When MgIn9Ga2 [P4/mmm] is calculated with r2SCAN, the Bader volume averaged over Mg sites is 8.6 Å^3, the Bader volume averaged over In sites is 26.5 Å^3 and the Bader volume averaged over Ga sites is 22.5 Å^3.